Simulation summary

| Compound | Symmetry | Functional | Refractive index for light polarised along the slowest principal axis | Maximum principal value of the zirconium Born effective charge tensor [e] |
|---|---|---|---|---|
| Ruddlesden-Popper Zr₂Ba₃S₇ | I4/mmm, tetragonal | derived from perturbation theory for the dielectric response (r2SCAN) | 2.70 | 7.72 |